Crystal  Case  Theory  Remark  Shortest distance from the molecule's N to the surface's Hf [Å]  Shortest distance from the molecule's H to the surface's O [Å]  net charge of the adsorbed molecule by Bader charge analysis [e]
amorphous HfO2 surface with an OH density of 6.7 nm⁻²  imidazole adsorbed, A = 1.19 nm² per cell  r²SCAN+rVV10  one patch of a glass that a learned potential made  2.44  2.22  0.05